Calculated properties

According to DD-PBE0 on HSE06 geometries, Mg on Si's site next to a vacancy of Si in 4H-SiC (P63mc) (4H polytype, charge +1, spin 3/2, on the quasi-cubic site of Si and the quasi-cubic site of Si, about C1 symmetry, nucleus: C with 3 Si at 1.85 to 1.87 Å and 1 Mg at 2.20 Å, 3.06 Å from the atom with the most spin) (remark: a state with opposed spins is lower; the ground state is unsure) has an isotropic HFCC for ¹³C of 15.7 MHz, an anisotropic ¹³C HFC A_aniso (A∥ = A_iso + 2A_aniso) of 15.4 MHz and an atomic spin population (Voronoi partitioning) of 0.501 electrons.